Simulation summary

[r2SCAN] In₆Rh₅La₇Ge₃ [P-6]: ρ × λ (worst axis) = 65.9 ×10⁻¹⁶ Ω m²
[r2SCAN] WTa₉ [P2₁/m]: ρ × λ (worst axis) = 8.44 ×10⁻¹⁶ Ω m²
[r2SCAN+rVV10] Cs2TlPbBr6 [P21/c]: ρ × λ (worst axis) = 72.3 ×10⁻¹⁶ Ω m²
[r2SCAN] AlInLa₃ [Cmcm]: ρ × λ (worst axis) = 77.4 ×10⁻¹⁶ Ω m²
[r2SCAN] La4Mg3Al [R-3m]: ρ × λ (worst axis) = 26.3 ×10⁻¹⁶ Ω m²
[r2SCAN] TaSc₂N₃ [Pnma]: ρ × λ (worst axis) = 19.8 ×10⁻¹⁶ Ω m²
[r2SCAN] Y2RhSn [P21/m]: ρ × λ (worst axis) = 62.4 ×10⁻¹⁶ Ω m²
[r2SCAN] IrTi [Cmcm]: ρ × λ (worst axis) = 20.6 ×10⁻¹⁶ Ω m²